DFT results

Compound	Symmetry	System	Theory	Remark	Result	experiment
Ca$_2$ScMnBi$_4$	#115	-	DFT-PBEsol	-	mean density of states in a window of roughly ±0.2 eV centred on E$_F$ 0.634 states/eV per atom; spin polarisation of the electronic states near the Fermi level -57.54 %; maximum atom-resolved spin moment 3.698 Bohr magnetons	-
CoPt$_4$Ni$_3$	#99	-	DFT-PBE	-	mean density of states in a window of roughly ±0.2 eV centred on E$_F$ 1.367 states/eV per atom; spin polarisation of the electronic states near the Fermi level -56.93 %; maximum atom-resolved spin moment 1.924 Bohr magnetons	-
Ta3PtSi4	Pm	-	DFT-PBEsol	-	⟨d⟩ from the Ta site to its 7 NNs 2.698 Å	-
Ba$_2$SnPbO$_6$	#123	-	DFT (LDA)	doubtful	mean density of states in a window of roughly ±0.2 eV centred on E$_F$ 0.054 states/eV per atom	-
ZnS	P3m1	-	DFT-PBE	-	calculated band-gap energy 2.02 eV	ZnS (phase not stated): band gap 3.54 eV (298 K)
Mg$_2$TiSiO$_6$	#146	+2% uniaxial strain along [0001]	DFT (LDA)	-	strain energy E$_s$ 3.281 meV atom⁻¹; longitudinal stress in uniaxial tension (+) or compression (−) 5.531 GPa	-
TiWCN	Pmm2	-	DFT-PBE	-	formation energy -0.52 eV atom⁻¹	-
Ga$_2$AlAs$_2$Bi	#119	-	PBE+D3	doubtful	elastic stiffness c44 41.84 GPa; Poisson's ratio (Voigt–Reuss–Hill average) 0.262; v$_L$ (polycrystal) 4.185 km s⁻¹; polycrystalline shear wave velocity 2.377 km s⁻¹; Debye characteristic temperature from elastic data 264.8 K	-
TiPtS2Se2	-	sheet, on the lattice of SnPtS2Se2	DFT (r2SCAN)	-	calculated band-gap energy 0.76 eV	-
WMoS$_4$	-	2D form	HSE06@PBE	-	CBM depth below vacuum 3.74 eV	-
wurtzite GaN	P63mc	+0.5% uniaxial strain along [11-20]	vdW-DF-cx	-	strain energy E$_s$ 0.263 meV atom⁻¹; longitudinal stress in uniaxial tension (+) or compression (−) 1.412 GPa	-
W$_3$Mo$_5$N$_8$	#8	+1.5% uniaxial strain along [001]	PET-OMat-S (machine-learned potential)	-	strain energy E$_s$ 3.446 meV atom⁻¹; longitudinal stress in uniaxial tension (+) or compression (−) 7.212 GPa	-